Calculated properties

DFT (r2SCAN) predicts that ZnCd5Be2S4Te4 (Cm) has an enthalpy of formation of -0.66 eV/atom.

hybrid DFT (HSE06) predicts that V5Pt4Pd (P4/mmm) (remark: doubtful: it includes the strain energy of another functional's geometry) has an enthalpy of formation of -0.59 eV/atom.

SevenNet-0 (machine-learned potential) predicts that Sc3TeSe (P2_1/m) has an enthalpy of formation of -1.12 eV/atom.

DFT (LDA) gives Mg3Y2Sc (P4/mmm) (remark: doubtful: it includes the strain energy of another functional's geometry) an enthalpy of formation of -0.04 eV/atom.